First-principles data

- a free-standing (100) film of 6 cation layers cut from monoclinic (P21/c) HfO2, with 1 HF taken up on each face per 27 Å² cell: r2SCAN+rVV10 (remark: not checked against measurements; sensitive to the arrangement of H; the k-mesh can miss a band edge) ionisation energy (mean of both faces) 8.29 eV, electron affinity referenced to the mean vacuum level of the two surfaces 3.64 eV, theoretical E_g (counting any surface states) 4.66 eV
- unsupported (110) nanosheet comprising 8 cationic layers of m-ZrO₂ (P21/c), each face losing 2 O per 39 Å² and gaining 2 F for every O lost: one-shot HSE06 on r2SCAN+rVV10 orbitals and geometries (remark: this method missed its lab check; the k-mesh can miss a band edge) depth of the bulk valence band maximum below the average of the two surface vacuum levels 10.39 eV
- unsupported (111) nanosheet comprising 5 cationic layers of m-Hf₀.₅Zr₀.₅O₂ (P21/c), alternating Hf/Zr layers, coverage of 4 HF per 49 Å² surface cell on each side: r2SCAN+rVV10 (remark: the same calculation in HSE06 missed its lab check; sensitive to the arrangement of H; the k-mesh can miss a band edge) IE from the bulk valence band edge (higher-E_vac face) 7.56 eV, depth of the bulk valence band maximum below the lower of the two surface vacuum levels 7.51 eV